Simulation summary

| Crystal | Case | Method | Remark | d(C–H) at the transition state for the bond being cleaved [Å] | Imaginary frequency of the transition state (magnitude, rigid slab) [cm⁻¹] | q_Bader(ads) at the TS [e] | Zero-point vibrational energy correction to the forward reaction barrier [eV] |
|---|---|---|---|---|---|---|---|
| CH₃CHC(O)CHCHCHCH* dissociation to CH₃CHC(O)CHCHCHC* + H* at the (111) surface of rhodium | - | rev-vdW-DF2 | - | 1.59 | 783 | -0.69 | -0.13 |
| CH₃C(N)NCHO* dissociation to CH₃C(N)NCO* + H* at the (111) surface of copper | - | rev-vdW-DF2 | - | 1.59 | 740 | -0.90 | -0.19 |
| surface reaction (CH₃)₂NNH₂(ads) → CH₃N(CH₂)NH₂(ads) + H(ads) on Ru(0001) precovered with 1.9 ethylcyclopentadienyl groups per nm² | periodic surface cell of 1.59 square nanometres | rev-vdW-DF2 | - | 1.44 | 960 | -0.02 | -0.14 |
| reaction Rh(acac)2* → Rh(CH3C(O)CC(CH3)O)(acac)* + H* on Al/Rh-terminated RhAl(110) | acac: acetylacetonate | rev-vdW-DF2 | the barrier may be far too high, as the path may not begin at the reactant's lowest pose | 1.50 | 888 | -1.64 | -0.12 |
| CH₃CH₂CH₂(ads) → CH₃CH₂CH(ads) + H(ads) on ε-TaN(101̄1) (N termination) | - | rev-vdW-DF2 | - | 1.53 | 1004 | -0.79 | -0.17 |
| the reaction C2H5* → CH3CH* + H* on Ni-terminated δ-Ni2Si(100) (axes b < a < c) | - | rev-vdW-DF2 | - | 1.99 | 330 | -0.77 | -0.13 |
| the reaction Pt(MeCp)(CH3)3* → Pt(MeCp)(CH2)(CH3)2* + H* on Pt(111) | - | rev-vdW-DF2 | - | 1.63 | 944 | 0.39 | -0.10 |
| CHNH* dissociation to CNH* + H* at the (111) surface of iridium | - | rev-vdW-DF2 | - | 1.38 | 514 | -0.36 | -0.16 |
| CH₂N* → HCN* + H* on the Si-terminated Mo₅Si₃(110) surface | - | rev-vdW-DF2 | the barrier may be too low, as DFT didn't follow the whole path | 1.90 | 491 | -1.49 | -0.17 |
| CH₃CHCH* dissociation to CH₃CCH* + H* at the (0001) surface of cobalt | - | rev-vdW-DF2 | - | 1.25 | 57 | -0.62 | -0.08 |
| the reaction CH3CHCHC* → CH2CHCHC* + H* on Si-terminated C49-TiSi2(021) (axes a < c < b) | - | rev-vdW-DF2 | - | 1.51 | 1153 | -2.10 | -0.18 |
| CH₃NHCH₂C* dissociation to CH₃NHCHC* + H* at the (111) surface of nickel | - | rev-vdW-DF2 | - | 1.47 | 925 | -0.43 | -0.16 |
| the reaction Mo(N(CH3)2)4* → Mo(CH3NCH2)(N(CH3)2)3* + H* on Mo/N-terminated β-Mo2N(001) | - | rev-vdW-DF2 | - | 1.57 | 980 | -0.92 | -0.15 |
| reaction Co(iPr-amd)2* → Co(CH3CH(CH3)NC(CH3)NC(CH3)CH3)(iPr-amd)* + H* on Co/Si-terminated CoSi(100) | iPr-amd: N,N'-diisopropylacetamidinate | rev-vdW-DF2 | - | 1.57 | 699 | -1.52 | -0.16 |
| the reaction C6H6* → cyclo[CCHCHCHCHCH]* + H* on Si-terminated tetragonal WSi2(112) | - | rev-vdW-DF2 | - | 1.38 | 906 | -0.52 | -0.17 |
| surface reaction CH₂CHCHCH_ads → CHCHCHCH_ads + H_ads on TiN(100), N/Ti termination | - | rev-vdW-DF2 | - | 1.58 | 941 | -0.68 | -0.13 |